LAK on r2SCAN geometries predicts that a Zn atom (bonded to 4 O; 3.28 Å from the defect) at interstitial H (charge +1; as a hydroxyl; nearest metals Ga at 2.5 Å, In at 2.6 Å, In at 2.7 Å, In at 2.9 Å and Ga at 2.9 Å) in amorphous InGaZnO4 (remark: such values missed their lab check; a learned potential made the glass; includes a lasting rearrangement of the glass) has a ⁶⁷Zn NQCC (C_Q) of -29.3 MHz. HSE06 on r2SCAN geometries predicts that a Zn atom (bonded to 4 O at 1.96 to 2.03 Å) in In-Ga-Zn oxide (amorphous, 1:1:2 metal atomic ratio) (defect-free, quenched sample 5) (remark: such values missed their lab check; a learned potential made the glass) has a ⁶⁷Zn NQCC (C_Q) of 18.4 MHz. HSE06 on r2SCAN geometries gives a Zn atom (bonded to 4 O; 2.60 Å from the defect) at an O vacancy holding one H (charge +1; as H on metal; the missing O was bonded to 3 In and 1 Zn; nearest metals In at 2.0 Å, In at 2.3 Å, In at 2.5 Å, Zn at 2.6 Å and Zn at 2.6 Å) in amorphous In-Zn oxide (In:Zn = 1:1) (remark: such values missed their lab check; a learned potential made the glass; the sign means little, as η is near 1) a ⁶⁷Zn NQCC (C_Q) of -18.9 MHz. HSE06 on r2SCAN geometries gives a Zn atom (bonded to 4 O; 3.32 Å from the defect) at an O vacancy holding two H (charge +2; as one H on metal and a hydroxyl; the missing O was bonded to 4 Zn; nearest metals Zn at 2.0 Å, Zn at 2.3 Å, Zn at 2.3 Å, Zn at 2.3 Å and Zn at 3.5 Å) in In-Ga-Zn oxide (amorphous, 1:1:4 metal atomic ratio) (remark: such values missed their lab check; a learned potential made the glass) a ⁶⁷Zn NQCC (C_Q) of 34.3 MHz. HSE06 on r2SCAN geometries gives a Zn atom (with a share of the trapped electrons; neighbours O at 1.95, 1.99 and 2.02 Å; nearest metal Zn at 2.44 Å; 3.89 Å from the defect) at an O vacancy holding one H (charge -1; as H on metal; the missing O was bonded to 4 Zn; nearest metals Zn at 1.8 Å, Zn at 1.9 Å, Zn at 2.1 Å, Zn at 2.7 Å and Zn at 3.1 Å) in amorphous In-Zn oxide (In:Zn = 1:5) (remark: such values missed their lab check; a learned potential made the glass; it may ionize in a larger cell; metals trap two of the electrons, and in HSE06 such forms are almost never as stable as charge +1) a ⁶⁷Zn NQCC (C_Q) of 25.2 MHz and a quadrupolar asymmetry of 0.29. r2SCAN meta-GGA predicts that a Zn atom (bonded to 5 O; 2.89 Å from the defect) at interstitial H (charge -1; as a hydroxyl; nearest metals Zn at 2.3 Å, Zn at 2.4 Å, Zn at 2.5 Å, Zn at 2.7 Å and Zn at 2.9 Å) in amorphous In-Zn oxide (In:Zn = 1:3) (remark: such values missed their lab check; a learned potential made the glass; it may ionize in a larger cell; metals trap two of the electrons, and in HSE06 such forms are almost never as stable as charge +1; includes a lasting rearrangement of the glass) has a ⁶⁷Zn NQCC (C_Q) of 24.5 MHz and a quadrupolar asymmetry of 0.14.